polar Pca2₁ ZrO₂ with cation-site Sc and anion-site Cl fractions of 6.25% and 3.12% respectively, zero pressure, one Zr₃₀Sc₂O₆₂Cl₂ SQS | r2SCAN+rVV10 | ECN of Cl: 3.1 | mean interatomic distance from Cl to its bonded neighbors: 2.468 Å